Calculated properties

With HSE06-D3(BJ)//r2SCAN+rVV10, we obtain for WCl5 adsorbed on a full inhibitor layer of acetic acid (bound by AcOH + OH* → C2H3O2* + H2O; 3.4 per nm²) on amorphous SiO2 with 4.1 OH/nm² (A = 1.45 nm² per cell) (remark: not checked against measurements; one patch of a glass that a learned potential made; the slab has a lower form) a molecular adsorption energy, E(surface + molecule) − E(surface) − E(molecule) of -1.27 eV.